DFT results

ordered Cd0.8Zn0.2O (space group I-4, tetragonal); r2SCAN; density: 6.47 g cm⁻³; energy relative to competing phases: 81 meV/atom; crystal binding energy relative to isolated atoms: 3.25 eV/atom
cubic KZnF3, element: F; PBEsol, harmonic; lowest zone-centre optic phonon wavenumber calculated with PBEsol (negative when imaginary): 119 cm-1; highest Γ-point phonon frequency without LO-TO splitting (PBEsol): 413 cm-1; PBEsol-calculated frequency of the lowest-lying cell-doubling phonon (negative for an unstable mode): 41 cm-1; most negative phonon frequency (PBEsol, 0 if no imaginary modes): 0 cm-1; PBEsol highest phonon frequency ω_max: 519 cm-1; PBEsol mean phonon frequency ⟨ω⟩: 204 cm-1; vs lab value: highest zone-centre phonon = 440 cm⁻¹ (cubic perovskite, highest of three infrared-active f1u modes, infrared absorption)
HgAl4As4S (space group R3m, rhombohedral); Boltzmann equation in the hybrid HSE06; off-diagonal fraction κ_OD/κ_L at room temperature from phonon Boltzmann transport at the HSE06 level: 1.00 %; HSE06 Boltzmann-transport lattice thermal conductivity anisotropy (highest/lowest direction) at room temperature: 5.66; smallest eigenvalue of κ_lat (HSE06, phonon BTE, T = 300 K): 2.25 W m-1 K-1; mean relative phonon linewidth at room temperature (BTE, HSE06): 1.40 %; Tr(κ_ph)/3 at room temperature at the HSE06 level: 9.25 W m-1 K-1
Sr8Bi4H2O (space group I4/mmm, tetragonal); r2SCAN with the gap of HSE06, with independent particles; film extinction coefficient at 248 nm: 1.92; real part of the film's complex refractive index at 248 nm: 1.81